Simulation summary

[LAK on r2SCAN geometries] amorphous 2:3:1 indium-gallium-zinc oxide, O atom (bonded to 2 In, 1 Ga and 1 Zn; 3.90 Å from the defect) at interstitial H (charge -1; as a hydroxyl; nearest metals In at 2.6 Å, Ga at 2.8 Å, In at 2.9 Å, Ga at 3.0 Å and In at 3.1 Å) (remark: such values missed their lab check; a learned potential made the glass; metals trap two of the electrons, and in HSE06 such forms are almost never as stable as charge +1; includes a lasting rearrangement of the glass): C_Q(¹⁷O) = -2.97 MHz
[HSE06 on r2SCAN geometries] amorphous Ga-Zn oxide (Ga:Zn = 5:1), O atom (bonded to 2 Ga and 1 Zn; 3.57 Å from the defect) at interstitial H (charge -1; as a hydroxyl; nearest metals Ga at 2.3 Å, Ga at 2.4 Å, Ga at 2.4 Å, Zn at 2.7 Å and Ga at 3.1 Å) (remark: such values missed their lab check; a learned potential made the glass; metals trap two of the electrons; includes a lasting rearrangement of the glass): C_Q(¹⁷O) = 6.35 MHz